Computed values

| Formula | Space group | Method | Calculated Eg (direct) [eV] | Harmonic average of the effective mass of holes over crystal directions [m_0] |
|---|---|---|---|---|
| rhombohedral NaBrF2 | R-3m | HSE06 | 3.335 | 1.320 |